First-principles data

Task: estimate the vdW-DF-cx result for BiSeS (Cmc2_1).
Answer: density 6.92 g/cm³ and energy relative to competing phases 24 meV/atom

Q: What does r2SCAN+rVV10 give for the (0 1 0) SnTiZn2N4 surface (Pmn2_1)?
A: The E_surf is 1.21 J/m2.